We ran RPBE at r²SCAN's lattice on a vacancy of Ga next to interstitial H in InGaZnO4 (P2/m) (Ga and Zn ordered in rows, charge -2, Cs symmetry, local vibrational mode: the 3rd highest of 3, a bend or wag of H across its bond to O) and found that its harmonic frequency is 816 cm-1.
We ran r²SCAN+rVV10 on the reaction [C4H9O3P]H* + MoO2Cl2 → [C4H9O3P]MoO2Cl* + HCl at a full inhibitor layer of butylphosphonic acid (bound by BuPO3H2 + H* → PC4H10O3* + H2; 5.1 per nm²) on Si(100)-(2×1), with one H on each dimer atom (1.18 nm² cell) (remark: not checked against measurements; from a constrained structure, not a true saddle; the products lie above the transition state) and found that its transition-state energy relative to the separated reactants is 0.93 eV.
When gaseous ZrCl3(NEtMe) (name: trichloro(ethylmethylamido)zirconium) is calculated with ωB97M-V//ωB97X-D3(BJ), the weight of Zr-centered 4d orbitals in the relaxed anion's excess-electron orbital is 74 %, the weight of Cl-centered 3p orbitals in the relaxed anion's excess-electron orbital is 10 %, the weight of Zr-centered 5s orbitals in the relaxed anion's excess-electron orbital is 8 %, the proportion of the added electron's orbital lying outside the occupied shells of the free atoms at the optimized anion geometry is 6 % and the root-mean-square (RMS) radius of the orbital occupied by the extra electron in the geometry-optimized anion is 1.6 angstrom.
We ran transition-state theory on rev-vdW-DF2//r²SCAN+rVV10 on tricarbonyl(trimethylenemethane)ruthenium adsorbed on a full inhibitor layer of trimethoxy(propyl)silane (bound by Si(nPr)(OMe)3 → SiC6H15O3* + ½ H2; 1.8 per nm²) on bare Pt(111) (1.67 nm² cell, gas at 10 Pa) (remark: not checked against measurements; with estimated vibrations) and found that its common logarithm of the fraction of sites occupied by the intact molecule at equilibrium at 250 °C, disregarding reactions is -10.1.
When gaseous CH3CH(OH)CH2NCH2 is calculated with PBE0-D3(BJ), the C–O distance is 1.41 angstrom and the O–H distance is 0.96 angstrom.
When a Cl dopant on a C site complexed with a C-site vacancy in 4H-silicon carbide (P63mc, no. 186) (on two quasi-cubic C lattice sites, total spin moment 0 μB in the +3 charge state and 1 μB in the +2 charge state, a metastable rather than ground state in the +3 charge state) is calculated with HISS, the configuration-coordinate difference ΔQ between the q = +3 and q = +2 equilibrium geometries is 1.85 amu^½ Å and the peak atomic displacement for the +3/+2 charge-state pair is 0.26 angstrom.
We ran transition-state theory with Eckart tunneling on ωB97M-V//ωB97X-D3(BJ) on the gas-phase silylation reaction MoO2Br2 + SiH4 → MoO2(SiH3)Br + HBr (remark: not checked against measurements) and found that its log10 of the per-collision reaction probability at 100 °C in the high-pressure limit is -26.7, its log10 of the per-collision reaction probability at 200 °C in the high-pressure limit is -21.8, its log10 of the per-collision reaction probability at 300 °C in the high-pressure limit is -18.5 and its log10 of the per-collision reaction probability at 400 °C in the high-pressure limit is -16.2.
When the reaction pyrrole → C4H4N* + H* (by C-H scission) on bare Mo(110) surface (1.12 nm² surface unit cell) is calculated with rev-vdW-DF2//r²SCAN+rVV10 (remark: not checked against measurements), the energy change of reaction from isolated reactants to adsorbed products is -2.44 eV.
We ran optB88-vdW//r²SCAN+rVV10 on the reaction Mo(cht)(CO)3 → Mo(cht)(CO)2* + CO (Mo(cht)(CO)3 = tricarbonyl(cycloheptatriene)molybdenum) on beta-Si3N4 (0001) with 6.0 OH and 6.0 NH groups per nm² (1.50 nm² surface unit cell) (remark: not checked against measurements; the slab has a lower form) and found that its energy change of reaction from isolated reactants to adsorbed products is 0.27 eV, its energy of the separated products relative to the separated reactants is 0.50 eV and its energy required to desorb the gaseous product is 0.22 eV.
We ran harmonic transition-state theory on r²SCAN+rVV10//rev-vdW-DF2 on the reaction SiH2* → SiH* + H* on Ru(10-11) (remark: the same calculation in rev-vdW-DF2 missed its lab check on barriers) and found that its log10 kf(200 °C) in s⁻¹ is 12.9, its log10 kf(300 °C) in s⁻¹ is 13.0, its log10 kf(400 °C) in s⁻¹ is 13.1 and its log10 of the reverse rate constant in s⁻¹ at 300 °C, per site at unit coverages is 5.0.
We ran r²SCAN+rVV10 on t-phase ZrO2 (space group P42/nmc) with 6.25 cation% Ti (stress-free, Zr30Ti2O64 SQS supercell, one configuration) (remark: this method missed its lab check) and found that its energy relative to the polar orthorhombic Pca2_1 phase is 17.7 meV per formula unit.
When the reaction O-H* + MoO2Cl2 → O-MoO2Cl* + HCl at a full inhibitor layer of trimethoxy(phenyl)silane (bound by SiPh(OMe)3 + H* → SiC8H11O2* + CH4O; 2.1 per nm²), less one molecule per cell, on amorphous SiO2 with 4.1 OH per nm² (1.45 nm² cell) is calculated with r²SCAN+rVV10 (remark: one patch of a glass that a learned potential made; the reference layer relaxed to a lower form; the slab has a lower form), the dTS(H–Cl), reacting atoms is 1.46 angstrom, the dTS(Mo–O), reacting atoms is 2.03 angstrom, the dTS(O–H), reacting atoms is 1.34 angstrom and the dTS(Mo–Cl), reacting atoms is 2.87 angstrom.
We ran ωB97M-V//ωB97X-D3(BJ) on gaseous TaCl(NH2) (name: amidochlorotantalum) (remark: not checked against measurements; a ground state's spin is unsure; spin-contaminated) and found that its vertical ionisation energy (VIE) is 7.44 eV, its adiabatic ionization energy is 7.23 eV, its vertical electron affinity (VEA) is 0.71 eV and its adiabatic electron affinity EA_ad is 0.87 eV.
We ran r²SCAN+rVV10 on an isolated slab with 4 metal-atom layers built from bulk ferroelectric Pca21 Hf0.5Zr0.5O2 in the (111) orientation (Ps along c, interleaved Hf and Zr atomic layers, H⁺(ads) on the negative surface and OH⁻(ads) on the positive, 1 each per 45 Å² cell) (remark: not checked against measurements) and found that its CN_eff (cation layer 1 from the polarization's positive face) is 6.0, its CN_eff (cation layer 2 from the polarization's positive face) is 6.7, its CN_eff (cation layer 3 from the polarization's positive face) is 6.8 and its CN_eff (cation layer 4 from the polarization's positive face) is 5.9.
When gaseous GaHMeCl (name: chlorohydrido(methyl)gallium) is calculated with ωB97M-V//ωB97X-D3(BJ), the cation energy change on optimisation from the neutral molecule's geometry is -0.66 eV.
When a Fe dopant on a Hf site in monoclinic hafnium oxide (total magnetic moment 6 μB for q = +2 and 5 μB for q = +1) is calculated with DFT-HSE06 (remark: the same atoms are lower as another defect; the spin is unsure), the configuration-coordinate difference ΔQ between the q = +2 and q = +1 equilibrium geometries is 3.01 amu^½ Å and the peak atomic displacement for the +2/+1 charge-state pair is 0.16 angstrom.
We ran PBEsol ΔSCF on r²SCAN+rVV10 geometries on a surface Al atom (bonded to 3 O and H; 0.3 Å above the adsorbate-free surface's top heavy atom) beside intact adsorbed SiHMe3 on clean (0001) face of Al2O3 in the alpha phase (coverage = 0.73/nm2) (remark: its lab check passed, but had no case like this; at best metastable, as a reacted form is lower) and found that its Al 2p3/2 core-level shift with respect to the substrate line is -0.05 eV.
We ran HSE06 + Boltzmann transport with a constant relaxation time on ScRhGe (Pnma) (r2SCAN structure, axes b < a < c) (remark: the same calculation in r2SCAN missed its lab check on Hall coefficients for a constant mean free path; the mean Hall coefficient's sign depends on the scattering that is assumed) and found that its ordinary low-field Hall coefficient RH for B ∥ a at 295 K (negative for electrons) is 7.07 ×10⁻¹⁰ m³/C, its low-field Hall coefficient R0 for H ∥ b at T = 295 K is 4.65 ×10⁻¹⁰ m³/C, its ordinary Hall coefficient R0 in the low-field limit (T = 295 K, H ∥ c, negative for electrons) is -1.56 ×10⁻¹⁰ m³/C and its ordinary Hall coefficient R0 in the weak-field limit at 295 K, averaged over directions (negative for electron-like carriers) is 3.39 ×10⁻¹⁰ m³/C.
When gaseous PhNHMe⁺ (doublet, cation of: N-methylaniline) is calculated with ωB97X-D3(BJ), the shortest C–H bond length is 1.091 angstrom, the maximum C–H bond length is 1.100 angstrom, the shortest N–C bond length is 1.331 angstrom, the maximum N–C bond length is 1.460 angstrom, the bond length between N and H is 1.013 angstrom and the minimum C-C bond length is 1.375 angstrom.
We ran r²SCAN+rVV10//rev-vdW-DF2 on the reaction 1/2 [RhCl(CO)2]2(g) + 1/3 H2(g) → Rh(s) + 2 CO(g) + 2/3 HCl(g) + 1/3 Cl(g) (remark: this method missed its lab check, putting depositions too far uphill) and found that its ΔE_elec of reaction is 2.51 eV, its reaction Gibbs energy at 200 °C with all gaseous species at partial pressures of 1 bar is 0.97 eV, its reaction Gibbs energy at 300 °C with all gaseous species at partial pressures of 1 bar is 0.67 eV and its reaction Gibbs energy at 400 °C with all gaseous species at partial pressures of 1 bar is 0.38 eV.
We ran RPBE//rev-vdW-DF2 on the reaction CH2CH* → CH2* + CH* on Al/Co-terminated CoAl(110) (remark: not checked against measurements) and found that its reaction energy at infinite separation of the adsorbed species is 0.25 eV.
When a Cr dopant on a La site in hexagonal lanthanum oxide is calculated with r²SCAN with HSE06 band edges (remark: less sure for a partly filled d or f shell; r2SCAN misplaces the host's 4f levels; a charge may not be stable; the host's gap may be too narrow; this method missed its lab check), the (2-/3-) defect level above the top of the valence band is 4.75 eV and the (2-/3-) defect level below the bottom of the conduction band is 0.53 eV.
When polar orthorhombic ZrO2 (space group 29) with cation-site Y at 6.25% and compensating O vacancies on 1.56% of the O sublattice ((001) film with εxx = εyy = -1% in the film plane, one Zr30Y2O63 SQS supercell, all polar units switched together via the tetragonal phase) is calculated with DFT-r2SCAN (remark: not checked against measurements), the polarization reversal barrier is 31.7 meV per formula unit, the energy of the polarization-reversed state with respect to the starting state, for a fixed dopant arrangement is 15.2 meV per formula unit and the spontaneous polarization Ps (half the switched charge along c) is 49.3 μC/cm2.
We ran r²SCAN+rVV10 on the perovskite polymorph of CaZrO3 ((001)-oriented film under -2% biaxial strain, space group P21/m, pseudocubic setting with a ≤ b) (remark: this method missed its lab check; r2SCAN+rVV10 missed a lab check of how strain shifts anatase's soft mode) and found that its soft-mode frequency (E ∥ a) is 217 cm-1, its frequency of the soft mode polarized along b is 90 cm-1, its frequency of the c-polarised soft phonon is 123 cm-1, its relative contribution of the soft mode to the lattice dielectric constant along a is 0.16, its fraction of the b-axis ionic permittivity due to the soft mode is 0.40 and its soft-mode fraction of the ionic dielectric constant along c is 0.25.